{"compound": "CClN", "space_group": "No. 44", "method": "LDA", "lowest ω_opt(Γ) (< 0 if imaginary) [cm⁻¹]": 116.5}
{"compound": "Ba4NiSbO8", "space_group": "No. 65", "method": "TASK", "net magnetization [μ_B/atom]": 0.07}
{"compound": "inverse Heusler Fe2CoSi", "space_group": "No. 216", "system": "(001)-plane biaxial strain: +1%", "method": "r²SCAN", "average in-plane normal stress (+ tensile, − compressive) [GPa]": 2.559}
{"compound": "IrFeBi2O8", "space_group": "No. 65", "method": "r²SCAN", "unit-cell parameter a [Å]": 6.740, "b-axis length [Å]": 6.791, "c lattice constant [Å]": 6.666, "calculated density [g cm⁻³]": 8.642, "mean nearest-neighbour (NN) spacing [Å]": 2.009}
{"compound": "PtZrSe3Te", "space_group": "No. 6", "system": "+1.5% axial strain in the [001] direction", "method": "r2SCAN+rVV10", "cell volume per atom [Å^3/atom]": 24.6}
{"compound": "Ca3ScPt4", "space_group": "P4/mmm", "method": "vdW-DF-cx+U", "calculated E_gap [eV]": 0.00}
{"compound": "BaCaAsH", "space_group": "No. 186", "method": "MACE-MPA-0 (machine-learned potential)", "GH [GPa]": 17.64, "polycrystalline Young's modulus (Hill) [GPa]": 44.79, "elastic constant C11 [GPa]": 55.17, "elastic constant C12 [GPa]": 25.16, "elastic constant C13 [GPa]": 22.84, "elastic constant C33 [GPa]": 42.37}
{"compound": "Pb2Si2CGe3", "space_group": "No. 35", "system": "in the Sn2Si2CGe3 lattice", "method": "PBEsol", "N(E) within ~0.2 eV of EF [states/eV per atom]": 0.272}
{"compound": "MnFe3Ni8", "space_group": "No. 69", "method": "PBEsol", "net magnetization [μ_B/atom]": 1.32}
{"compound": "Y2CuAgSe4", "space_group": "Pm", "system": "+2.4% biaxial strain in the (001) plane, other dimensions held", "method": "HSE06", "calculated E_gap [eV]": 2.30}
{"compound": "Fe4CoAs4", "space_group": "No. 87", "method": "PBEsol", "N(E) within ~0.2 eV of EF [states/eV per atom]": 0.795}
{"compound": "Sc2BiSbO8", "space_group": "No. 65", "method": "SevenNet-0 (machine-learned potential)", "ΔHf [eV per atom]": -2.17}
{"compound": "Au2LiSb", "space_group": "No. 123", "method": "LDA", "N(E) within ~0.2 eV of EF [states/eV per atom]": 0.380, "⟨vF⟩ [10⁵ m/s]": 7.081}
{"compound": "Ga2Hf2O7", "space_group": "No. 12", "method": "PBEsol", "ΔHf [eV per atom]": -2.59}
{"compound": "Pd2BiTe", "space_group": "P-6m2", "system": "-1.2% uniaxial strain along [1-100]", "method": "HSE06", "cell volume per atom [Å^3/atom]": 21.9}
{"compound": "PdGeSe4", "space_group": "No. 10", "system": "(100)-plane biaxial strain: +3%", "method": "LDA", "calculated E_gap [eV]": 0.00}